DFT results

Q: What does rigid-ion Morse (force field) give for the (100) surface plane of ZrO₂ [No. 137] (5.4 Å film) (remark: doubtful)?
A: The surface energy is 2.54 J/m2.
When ZrO2 (tetragonal, P42/nmc) is measured, the mean surface energy is 0.9 J/m² (powder, nanostructure, surface enthalpy, nanocrystalline, area from XRD crystallite size, oxide melt solution calorimetry).